Simulation summary

At the r²SCAN-D4/SMD//B3LYP-D4 with 12 explicit outer waters level, the aqueous-phase equilibrium with reactants [VO2(H2O)4]⁺ + C6H6O2 and products [VO(C6H5O2)(OH)(H2O)2]⁺ + 2 H2O (ligand, in any protonation state: catecholate) (remark: not checked against measurements, and ωB97M-V/SMD's mean absolute error on binding constants is 1.8 log units) shows a log K at 25 °C of 4.7.

At the DD-PBE0 on HSE06 geometries level, Co on Hf's site in monoclinic HfO2 (P21/c) (charge -1, spin 2, about C1 symmetry, nucleus: O with 3 Hf at 2.12 to 2.22 Å and 1 Co at 2.17 Å, 2.17 Å from the atom with the most spin) shows a ¹⁷O isotropic hyperfine coupling constant of -9.83 MHz, a ¹⁷O dipolar hyperfine coupling T (A∥ = a_iso + 2T) of -3.75 MHz, a ¹⁷O NQCC of -1.33 MHz and a ∫(ρ↑ − ρ↓) dV over the atom's Voronoi cell of 0.087 electrons.

According to DD-r²SCAN, a Ga_N center in wurtzite gallium(III) nitride (total magnetic moment 3 μB for q = +1 and 2 μB for q = 0) (remark: such values missed their lab check) has a vertical emission energy for radiative capture of an electron by the defect in charge state +1 of 0.74 eV, an E_opt (vertical), electron photoionization to the conduction band from charge 0 of 1.91 eV, a vertical PL energy, valence band hole captured by the defect at q = 0 of 1.78 eV and a vertical photoionization energy for hole emission from charge state +1 of 2.95 eV.

According to r²SCAN+rVV10, the reaction [C5H7O2]* + Mo(cht)(CO)3 → [C5H7O2]Mo(cht)(CO)2* + CO (Mo(cht)(CO)3 = tricarbonyl(cycloheptatriene)molybdenum) at a full inhibitor layer of acetylacetone (enol) (bound by Hacac + OH* → C5H7O2* + H2O; 3.6 per nm²), less one molecule per cell, on a-Al2O3 (7.2 OH/nm²) (1.11 nm² surface unit cell) (remark: not checked against measurements; one patch of a glass that a learned potential made; the slab has a lower form) has a final-state energy with products adsorbed, relative to reactants at infinite separation of 0.48 eV and a reaction energy to the fully separated products, referenced to the separated reactants of 0.80 eV.

At the transition-state theory on optB88-vdW//r²SCAN+rVV10 level, the reaction [C4H9O3P]H* + Hf(NMe2)4 → [C4H9O3P]Hf(NMe2)3* + HNMe2 (Hf(NMe2)4 = tetrakis(dimethylamido)hafnium) at a full inhibitor layer of butylphosphonic acid (bound by BuPO3H2 → PC4H10O3* + ½ H2; 5.4 per nm²), less one molecule per cell, on clean Cu(111) surface (surface cell area 1.48 nm², p = 10 Pa) (remark: not checked against measurements; the reference layer relaxed to a lower form; with estimated vibrations) shows a log10 of the site-normalized net reaction rate in s⁻¹ at 150 °C, with competing channels neglected of -13.6, a log10 of the site-normalized net reaction rate in s⁻¹ at 250 °C, with competing channels neglected of -12.0 and a log10 of the site-normalized net reaction rate in s⁻¹ at 350 °C, with competing channels neglected of -10.9.

At the rev-vdW-DF2 level, the reaction CH2NH2* → CHNH2* + H* on Co/Si-terminated CoSi(100) (remark: the barrier may be too low, as DFT didn't follow the whole path) shows a breaking C-H bond distance at the TS of 1.62 Å, a modulus of the imaginary harmonic frequency of the transition structure on a rigid slab of 590 1/cm, a net Bader charge of the adsorbate at the transition state of 0.07 e and a ZPE difference between transition state and initial state of -0.19 eV.

At the r²SCAN+rVV10 level, a 2-atom Sb nanocluster on the CH3-capped Si(111) surface, one CH3 per top Si atom (most favorable adsorption geometry found, cluster unreacted with the surface) (remark: this method missed its lab check) shows an Eb = [n E_adatom/slab − E_cluster/slab − (n − 1) E_slab]/n of 1.39 eV, an energy to remove one atom from the cluster as an isolated adatom of 2.78 eV and an average binding energy per atom of the supported cluster, free-atom reference (positive = bound) of 1.54 eV.

According to r²SCAN ΔSCF on r²SCAN+rVV10 geometries, a surface Al atom (bonded to 6 Ru and 3 Al, and to Cl of the adsorbate; level with the adsorbate-free surface's top heavy atom; one of 2 alike) beside reacted SiMe2Cl2 (split into C2H6Si (on Ru) and 2 × Cl (on Al and Ru)) on bare RuAl(110) (coverage 1.00 per nm²) (remark: its lab check passed, but had no case like this; its calibration, in a metal, may not carry over; other products may be lower) has a binding energy of the Al 2p3/2 photoemission line (zero at the Fermi level, calibrated using one measured line) of 72.23 eV.

At the rev-vdW-DF2 level, atomic boron overlayer on the rhodium (211) surface (1.07 nm² surface supercell) (remark: the surface itself rearranges) shows a Φ at 16.9 adsorbates per nm² of 5.26 eV, an adsorbate Bader charge, averaged over the adlayer, at 16.9 adsorbates/nm² of 0.15 e, a Φ at 20.6 adsorbates per nm² of 5.69 eV, an adsorbate Bader charge, averaged over the adlayer, at 20.6 adsorbates/nm² of 0.13 e, a Φ at 22.5 adsorbates per nm² of 5.85 eV and an adsorbate Bader charge, averaged over the adlayer, at 22.5 adsorbates/nm² of 0.10 e.

At the PBE0-D3(BJ)/SMD//B3LYP-D4 level, aqueous Ge-O scission with H3PO4 as the etching species (Ge(OH)2F-OGe(OH)3 cluster for GeO2) (associative pathway, 3 additional explicit waters, etchant concentration 1 mol/L) (remark: this method missed its lab check) shows a ΔG of the product complex vs. separated reactants (25 °C) of 10.5 kJ/mol.

According to ωB97X-D3(BJ), gaseous GaH2⁺ (singlet, cation of: gallium dihydride) has a harmonic frequency ω_1 (of 4 modes, lowest first) of 687 1/cm, a harmonic frequency ω_2 (of 4 modes, lowest first) of 687 1/cm, a harmonic frequency ω_3 (of 4 modes, lowest first) of 2153 1/cm and a harmonic frequency ω_4 (of 4 modes, lowest first) of 2224 1/cm.

At the harmonic transition-state theory on rev-vdW-DF2 level, the abstraction of one CH3CH(CH2)CH3 ligand from Al(CH3CH(CH2)CH3)3Cl* by RhCl2* to yield Al(CH3CH(CH2)CH3)2Cl* and Rh(CH3CH(CH2)CH3)Cl2* on Al/Rh-terminated RhAl(110) (remark: this method missed its lab check on barriers; an adsorbate has partly split; a much lower path may exist; further bonds break past the saddle) shows a lg(k_rev/s⁻¹) at 300 °C, site-normalised, unit coverages of -5.1.

According to PBEsol ΔSCF on r²SCAN geometries, a Pt_In center in c-indium sesquioxide (charge +1, on the In site with 6 O at 2.18 Å, atom: O with 1 Pt at 2.04 Å and 3 In at 2.20 to 2.26 Å, 2.0 Å from the defect) (remark: such values missed their lab check) has an O 1s XPS chemical shift relative to the defect-free host of 0.79 eV.

At the RPBE + dilute-defect thermodynamics level, an Al_i center in Al3Zr (zirconium trialuminide) (Pm-3m, no. 221) (aluminum split-interstitial pair centered on an aluminum lattice site, approx. ⟨001⟩-oriented) (remark: not checked against measurements) shows an Arrhenius formation energy at 300 °C at exact stoichiometry of 3.21 eV, an E_f^eff (300 °C, 0.2 at.% excess Al) of 3.01 eV and an E_f^eff (300 °C, 0.2 at.% excess Zr) of 3.40 eV.

At the hybrid DFT (HSE06) level, interstitial H near a-SiO2 on a-InGaZnO4, model 2 (site in a-SiO2 at 0.9 Å from interface no. 2, bound to 1 O in the +1 state and to 1 Zn in the -1 state) (remark: one site in one model) shows a net spin polarization N↑ − N↓ in charge state 0 of 1 Bohr magnetons, a shortest bond distance from the H atom, to a neighbouring Zn, charge state 0 of 1.856 Å, an IAO charge on the hydrogen atom (q = 0) of -0.04 e and a peak single-atom spin from Hirshfeld population analysis, on H, in the 0 charge state of 0.52 Bohr magnetons.

According to DFT (r2SCAN), an O vacancy holding one H in amorphous In-Ga-Zn oxide (In:Ga:Zn = 1:3:6) (charge 0, with H bonded to Ga at 1.74 Å, Zn at 1.81 Å, and 2.72 Å from the nearest O) (remark: a learned potential made the glass) has a net atomic charge of H from Bader analysis of -0.48 e.

According to PBE0-D3(BJ)//ωB97X-D3(BJ), the gas-phase EI fragmentation pathway HSCH2CH2SH + e⁻ → HSCH2CH2S + H⁺ + 2e⁻ (parent molecule: 1,2-ethanedithiol) (remark: not checked against measurements) has a 0 K thermochemical threshold energy of 17.20 eV.

According to HSE06 ΔSCF, a Hf atom (bonded to 7 O at 1.96 to 2.67 Å; 6.9 Å into the amorphous HfO2 from the interface) in a stack of HfO2/Si(001) interface (remark: atoms' shifts narrowly missed their lab check; one small model of the interface; the frozen core made Hf's shifts 21% too large in test molecules) has a ΔBE(Hf 4f) vs. the amorphous HfO2 interior mean of -0.31 eV.

According to DFT (r2SCAN), an O atom (bonded to 1 In and 2 Ga; 3.89 Å from the defect) at an O vacancy (charge 0; the missing O was bonded to 2 In and 1 Zn; nearest metals In at 1.8 Å, Zn at 2.1 Å, In at 2.5 Å, Ga at 3.1 Å and Ga at 3.6 Å) in low-density a-InGaZnO4 model with ρ = 5.24 g·cm⁻³ (remark: such values missed their lab check; a learned potential made the glass; the sign means little, as η is near 1) has a NQCC C_Q for ¹⁷O of -5.42 MHz and an asymmetry parameter of the nuclear quadrupole interaction of 0.95.

According to HISS, nitrogen substituting for oxygen in amorphous indium gallium zinc oxide (In:Ga:Zn = 1:3:2) (O site, first coordination shell in the undefected structure: 2 Ga (1.82, 1.88 Å) + 1 Zn (1.94 Å)) (remark: a learned potential made the glass; not checked against measurements, and a related check on crystals missed; one site in one model) has a (+/−) thermodynamic transition level below the conduction band edge of 1.61 eV and a (+/−) thermodynamic transition level above the valence band edge of 2.07 eV.

According to RPBE//rev-vdW-DF2, Pt2Al3 (P-3m1, no. 164) has a heat of formation at 298 K from harmonic phonons of -0.977 eV/atom.

According to ωB97X-D3(BJ), gaseous VMe4⁺ (singlet, cation of: tetramethylvanadium) has a r(V-C) (center to ligand) of 1.941 Å, a θ_min(C–V–C) of 109 ° and a largest C–V–C bond angle of 110 °.

According to r²SCAN+rVV10, an F atom (in C5H2F6O2; bonded to C; one of 6 alike) of reacted hexafluoroacetylacetone (enol) (turned into C6H5F6O2 (with CH3 from the slab, on Si)) on TMS-functionalized α-cristobalite SiO2(101) with 2.4 O-TMS and 2.4 OH per nm² (surface coverage 0.61 nm⁻²) (remark: one of several forms of this termination; other products may be lower) has a F–C bond length of 1.34 Å and a height h above the top non-H atom of the adsorbate-free slab of 3.3 Å.

According to ωB97M-V//ωB97X-D3(BJ), gaseous TaCl3(NEtMe) (name: trichloro(ethylmethylamido)tantalum) has a proportion of Ta 5d character in the vertically ionised molecular orbital of 71 %, a proportion of Cl 3p character in the vertically ionised molecular orbital of 17 %, a proportion of Ta 6s character in the vertically ionised molecular orbital of 4 %, a hole-orbital weight outside the occupied free-atom shells (vertical ionization) of 5 % and a root-mean-square (RMS) radius of the orbital from which the electron is removed in vertical ionization of 1.6 Å.

At the r²SCAN on HSE06 geometries level, interstitial C in β-Si3N4 (P63/m) (charge 0, spin 1, about Cs symmetry, nucleus: Si with 4 N at 1.72 to 1.74 Å, 3.3 Å from the atom with the most spin, mean of 2 alike) (remark: the isotropic part lacks core polarization) shows an A_iso(²⁹Si) of -3.33 MHz and a b(²⁹Si) (A∥ = a + 2b) of -0.48 MHz.

According to ωB97M-V//ωB97X-D3(BJ), F⁻ production by DEA to gas-phase GeF2Br2 with GeFBr2 as the neutral fragment (remark: not checked against measurements) has a 0 K thermochemical threshold energy of 1.69 eV.

According to DFT-PBEsol, a freestanding [2-1-10]-oriented nanowire, 0.87 nm in diameter, of Co (cobalt metal) (P63/mmc, no. 194) (14 atoms/cell) has an average change in bond distances from the unrelaxed bulk cut to the optimized geometry of -1.5 % and a maximum transverse internuclear separation d_max in the wire of 7.9 Å.

According to ωB97M-V//PBE0-D3(BJ), the gas-phase reaction TiCl4 + H2 → TiHCl3 + HCl (remark: not checked against measurements) has a ΔH_rxn at 298 K of 151.0 kJ/mol, a ΔGr at 298 K and 1 bar of 139 kJ/mol, a ΔGr at 500 K and 1 bar of 131 kJ/mol and a ΔGr at 700 K and 1 bar of 123 kJ/mol.

According to rev-vdW-DF2//PBE0-D3(BJ), the gas-phase reaction Al(CH3)Br2 → AlBr + CH3Br (remark: the same calculation in ωB97M-V missed its lab check on main-group barriers) has a ΔH‡(298 K), single step of 357.6 kJ/mol.

According to HSE06 on r²SCAN geometries, a Zn atom (bonded to 4 O at 1.92 to 2.13 Å) in amorphous In-Ga-Zn oxide (In:Ga:Zn = 2:2:1) (defect-free, quenched sample 8) (remark: such values missed their lab check; a learned potential made the glass) has a C_Q(⁶⁷Zn) of 29.7 MHz.

At the DFT (r2SCAN) level, an O vacancy holding one H (charge +1) in amorphous In-Ga-Zn oxide (In:Ga:Zn = 2:1:3) (remark: not checked against measurements; a learned potential made the glass; without the cell's charged background, about 0.2 eV higher per unit of positive charge; with the core hole its sign may differ) shows an initial-state O 1s BE shift (avg. over O within 4 Å of the defect vs. same atoms without it, avg. of 6 sites) of 0.06 eV, a lowest of 6 per-site averages of the initial-state O 1s XPS binding energy shift for oxygen within 4 Å of the defect, with respect to the same atoms in its absence of -0.03 eV and an O 1s core-level shift ΔEB in the initial-state approximation, averaged over all O within 4 Å of the defect and referenced to those atoms without the defect (highest value among 6 sites) of 0.14 eV.

At the PBE0-D3(BJ)//ωB97X-D3(BJ) level, the gas-phase dissociative ionization e⁻ + MoMeCl4 → MoCl4 + CH3⁺ + 2 e⁻ (remark: not checked against measurements) shows a 0 K thermochemical threshold energy of 10.95 eV.